DFT results

At the HSE06 on r²SCAN geometries level, an O atom (bonded to 1 Ga and 2 Zn; 3.26 Å from the defect) at an O vacancy holding one H (charge -1; as H on metal; the missing O was bonded to 1 Ga and 3 Zn; nearest metals Zn at 1.7 Å, Ga at 1.7 Å, Zn at 1.8 Å, Zn at 2.1 Å and Zn at 3.7 Å) in amorphous Ga-Zn-O with Ga:Zn = 1:1 (remark: such values missed their lab check; a learned potential made the glass; it may ionize in a larger cell; metals trap two of the electrons) shows a NQCC C_Q for ¹⁷O of 2.33 MHz. According to rev-vdW-DF2, the band of the O-H stretch of weakly hydrogen-bonded OH bonded to Si (one mode per cell) at the reacting site before the step O-H* + SiMe3(NMe2) → O-SiMe3* + HNMe2 on hydroxylated α-quartz SiO₂(101̄0) with 7.6 vicinal Si–OH per nm² (1.3 nm² supercell) (remark: not checked against measurements) has an IR intensity per cell with the field normal to the surface of 7.8 km/mol.